Calculated properties

[r²SCAN] Zn2SnSiP4 (I-4): density = 4.03 g/cm³, energy above competing phases = 9 meV/atom, cohesive energy = 3.38 eV/atom
[r²SCAN+rVV10] silver gold sulfide (Ag3AuS2) (R-3m, rhombohedral): density = 6.50 g/cm³, energy above competing phases = 93 meV/atom, cohesive energy = 3.27 eV/atom; vs lab value: Ag3AuS2 (uytenbogaardtite, R-3c): density = 8.45 g/cm³ (calculated from cell, X-ray)
[r²SCAN] gadolinium cobalt germanide (Gd3Co2Ge4) (C2/m, monoclinic): density = 8.44 g/cm³, energy above competing phases = 21 meV/atom, cohesive energy = 4.80 eV/atom, states at Fermi level = 0.38 per eV per atom
[r²SCAN+rVV10] BaC2O6Zn (R3, rhombohedral): density = 4.42 g/cm³, energy above competing phases = 27 meV/atom, cohesive energy = 5.67 eV/atom
[r²SCAN+rVV10] wurtzite HgSe: density = 8.00 g/cm³, energy above competing phases = 29 meV/atom, cohesive energy = 1.95 eV/atom, states at Fermi level = 0.01 per eV per atom; vs lab value: HgSe (F-43m): cohesive energy = 1.82 eV per atom (298 K); HgSe (tiemannite, F-43m): density = 8.239 g/cm³ (calculated from X-ray cell)
[r²SCAN] calcium manganese nitride (Ca3Mn3N5) (P-1, triclinic): density = 4.01 g/cm³, energy above competing phases = 47 meV/atom, cohesive energy = 4.49 eV/atom
[r²SCAN] FeBeB (Pnma): density = 5.56 g/cm³, energy above competing phases = 10 meV/atom, cohesive energy = 5.14 eV/atom, states at Fermi level = 0.11 per eV per atom
[r²SCAN] intermetallic Tm2Rh3In (P-3m1, trigonal): density = 11.77 g/cm³, energy above competing phases = 9 meV/atom, states at Fermi level = 0.30 per eV per atom
[r²SCAN+rVV10] Bi3Sb2Te2 (C2/m, monoclinic): density = 7.68 g/cm³, energy above competing phases = 100 meV/atom, cohesive energy = 2.64 eV/atom, states at Fermi level = 0.25 per eV per atom
[r²SCAN] lanthanum nickel silicide (La3Ni4Si4) (Immm, orthorhombic): density = 6.24 g/cm³, energy above competing phases = 11 meV/atom, cohesive energy = 5.21 eV/atom, states at Fermi level = 0.78 per eV per atom
[r²SCAN+U+rVV10] gallium vanadium oxide (Ga2VO4) (P4122, tetragonal): density = 5.84 g/cm³, energy above competing phases = 29 meV/atom
[r²SCAN] intermetallic NdTh8 (I4/mmm, tetragonal): density = 11.45 g/cm³, energy above competing phases = 24 meV/atom, states at Fermi level = 1.18 per eV per atom
[r²SCAN+U] As2Co2O5 (P-1, triclinic): density = 4.76 g/cm³
[r²SCAN] TiSb2 (I4/mcm): density = 7.44 g/cm³, energy above competing phases = -39 meV/atom, cohesive energy = 3.68 eV/atom, states at Fermi level = 0.18 per eV per atom
[r²SCAN+rVV10] SbSc4Te3 (I4/mmm, tetragonal): density = 5.65 g/cm³, energy above competing phases = 50 meV/atom, cohesive energy = 4.67 eV/atom, states at Fermi level = 0.58 per eV per atom
[r²SCAN] Al2O4Zn spinel (Fd-3m, cubic): density = 4.62 g/cm³, energy above competing phases = -66 meV/atom, cohesive energy = 5.76 eV/atom; vs lab value: density = 4.6083 g/cm³ (gahnite, spinel, 299 K, X-ray diffraction)
[r²SCAN] cuprite (Cu2O): density = 6.21 g/cm³, energy above competing phases = 27 meV/atom, cohesive energy = 4.03 eV/atom; vs lab value: density = 6.1 g/cm³ (Cu2O type, 293 K, X-ray density), cohesive energy = 3.8 eV per atom (heat of atomization of crystalline solid)
[r²SCAN] indium tin oxide (In4SnO7) (Pmn21, orthorhombic): density = 6.03 g/cm³, energy above competing phases = 191 meV/atom, cohesive energy = 4.31 eV/atom
[r²SCAN+rVV10] MnSn4 (I4/mmm): density = 7.02 g/cm³
[r²SCAN+U] GeNiO3 (R-3, rhombohedral): density = 6.18 g/cm³, energy above competing phases = 25 meV/atom
[r²SCAN] zincblende MgSe: density = 3.26 g/cm³, energy above competing phases = 5 meV/atom, cohesive energy = 3.59 eV/atom; vs lab value: MgSe (phase not stated): density = 4.21 g/cm³, cohesive energy = 662 kJ/mol (heats of formation)
[r²SCAN] hafnium gallium nitride (Hf3GaN) (Pm-3m, cubic): density = 12.26 g/cm³, cohesive energy = 6.17 eV/atom, states at Fermi level = 0.566 per eV per atom
[LAK] barium beryllium phosphide (BaBe2P2) (I4/mmm, tetragonal): density = 3.91 g/cm³, energy above competing phases = -145 meV/atom
[GGA-PBEsol] intermetallic Ti2ZnIn (P4/mmm, tetragonal): density = 6.89 g/cm³, energy above competing phases = 2 meV/atom, states at Fermi level = 1.00 per eV per atom
[r²SCAN] sodium calcium chloride (NaCaCl3) (R-3, rhombohedral): density = 2.12 g/cm³, energy above competing phases = 3 meV/atom, cohesive energy = 3.89 eV/atom
[r²SCAN] Sc3Co8Sn (P3m1), no spin: density = 7.73 g/cm³, cohesive energy = 4.46 eV/atom, states at Fermi level = 1.433 per eV per atom
[r²SCAN] yttrium cobalt selenide (Y2CoSe) (Cmcm, orthorhombic): density = 5.75 g/cm³, energy above competing phases = 27 meV/atom, cohesive energy = 4.94 eV/atom, states at Fermi level = 0.40 per eV per atom
[MS2] intermetallic Sr3Au8 (Immm, orthorhombic): density = 11.71 g/cm³, states at Fermi level = 0.32 per eV per atom
[r²SCAN] ScIn7 (P4/mmm): density = 7.17 g/cm³, cohesive energy = 2.75 eV/atom, states at Fermi level = 0.52 per eV per atom
[r²SCAN] silver zinc gallium selenide (AgZn2GaSe4) (I-42m, tetragonal): density = 5.45 g/cm³, energy above competing phases = 9 meV/atom, cohesive energy = 3.03 eV/atom
[r²SCAN] hafnium titanium nitride (Hf3TiN4) (R-3m, rhombohedral): density = 11.95 g/cm³, energy above competing phases = 43 meV/atom, cohesive energy = 7.25 eV/atom, states at Fermi level = 0.32 per eV per atom
[r²SCAN] lanthanum silver nickel oxide (LaAg3Ni4O12) (Im-3, cubic): density = 7.27 g/cm³, energy above competing phases = 9 meV/atom, cohesive energy = 4.36 eV/atom, states at Fermi level = 0.15 per eV per atom